At the DFT (r2SCAN) level, GaTi$_{5}$BaN$_{2}$ (space group P$\bar{1}$, no. 2) shows a volume of 18 Å³/atom.

According to r²SCAN+U, HfTi2O5 (space group C2/c) has a volume of 12 Å³/atom.

According to r²SCAN+rVV10, Ni$_{3}$As$_{2}$ (space group Imm2, no. 44) has a volume of 13 Å³/atom.

At the DFT (r2SCAN) level, MnFe4 (space group Fmmm) shows a volume of 12 Å³/atom.

According to r²SCAN+rVV10, HfC$_{2}$O$_{6}$ (space group P2$_{1}$/c, no. 14) has a volume of 12 Å³/atom.

According to DFT (r2SCAN), GaCo$_{2}$Li (space group I4/mmm, no. 139) has a volume of 12 Å³/atom.

At the DFT (r2SCAN) level, Ba$_{5}$GeN$_{2}$ (space group P$\bar{6}$2c, no. 190) shows a volume of 34 Å³/atom.

According to DFT (r2SCAN), Sn$_{2}$FeGe (space group Cmcm, no. 63) has a volume of 21 Å³/atom.